Computed values

| crystal | space group | case | method | remark | result |
|---|---|---|---|---|---|
| a-SiO2 (4.1 OH/nm²) | - | Si atom (in C7H20NSi, which has no bond to the surface; bonded to 3 C and N) of reacted SiMe3(NEt2) (turned into C7H20NSi (with H from the slab, with no bond to the surface)), surface coverage 0.69 nm⁻² | r2SCAN on r2SCAN+rVV10 geometries | one small patch, and a learned potential made the glass; the surface is metastable, as it has a lower form; other products may be lower | ground-state q_Bader(Si) 2.82 e; q_Bader(Si) with the core hole (hole charge included) 1.94 e; screening electrons gained by the adsorbate with the core hole (Bader count, which overstates charge transfer) 0.05 |
| 4H-SiC | P63mc | N on C's site, 4H polytype, charge +1, on the C site with 4 Si at 1.88 to 1.90 Å | DFT-r2SCAN | - | average Bader charge of 4 Si atoms 1.9 Å from the defect center 2.77 e; average Bader charge of 11 C atoms 3.1 Å from the defect center -2.73 e |
| β-Si3N4 | - | Si_{i}, charge +2, atom: Si with 4 N at 2.06 to 2.52 Å and 1 Si at 2.62 Å, part of the defect | DFT-r2SCAN | - | Si Bader charge q (ground state) 1.30 e; change in Si Bader charge relative to the perfect crystal -1.78 e |
| F-terminated Si(100)-(2×1) (one F per dimer atom) | - | surface Si atom (bonded to F and 3 Si; 1.5 Å below the surface's top heavy atom; one of 8 alike) | r2SCAN on r2SCAN+rVV10 geometries | - | ground-state q_Bader(Si) 0.87 e; q_Bader(Si) with the core hole (hole charge included) -0.23 e |
| CoSi2(111) (bare, Si-Co-Si termination) | - | surface Si atom (bonded to 3 Co, and to N of the adsorbate; 0.1 Å above the adsorbate-free surface's top heavy atom) beside reacted SiH2(NEt2)2 (split into C8H21N2Si (on Co and Si) and H (on Co)), surface coverage 0.91 nm⁻² | r2SCAN on r2SCAN+rVV10 geometries | other products may be lower | ground-state q_Bader(Si) 0.90 e; q_Bader(Si) with the core hole (hole charge included) 0.01 e |
| BN | No. 216 | Si_B at the ISF on the (111) plane, defect charge of +1 | DFT-r2SCAN | - | net atomic charge of Si from Bader analysis, site nearest the fault plane 3.22 e; nearest-neighbor distance of Si on the site nearest the fault plane 1.685 Å; Q_Bader(Si), far from the fault 3.22 e; Si nearest-neighbour distance far from the fault plane 1.68 Å |
| bare C54-TiSi2(001) | - | Si atom (in Cl2HSi; bonded to H and 2 Cl, and to Si of the surface) of reacted SiHCl3 (split into Cl2HSi (on Si and Ti) and Cl (on Ti)), coverage 0.64 per nm² | r2SCAN on r2SCAN+rVV10 geometries | the thin slab distorts; the surface is metastable, as it has a lower form; other products may be lower | ground-state q_Bader(Si) 1.53 e; q_Bader(Si) with the core hole (hole charge included) 0.87 e; screening electrons gained by the adsorbate with the core hole (Bader count, which overstates charge transfer) 0.85 |
| Ru | No. 194 | Si_{Ru} | DFT-r2SCAN | - | partial charge on silicon from Bader analysis 0.37 e; μ(Si) 0.0 μB; relaxation volume -1.0 Å3; shortest silicon-ruthenium distance 2.64 Å |
| NiAl | No. 221 | vacancy-mediated Si diffusion, occupying the Al lattice site, associated with a missing Al atom | DFT-r2SCAN | - | Bader charge of Si in the lowest-energy configuration 0.24 e; m_Si, lowest-energy state 0.0 μB; relaxation volume in the lowest-energy state -8.6 Å3; shortest Si–Ni interatomic distance in the most stable configuration 2.36 Å; shortest Si–Al interatomic distance in the most stable configuration 2.89 Å |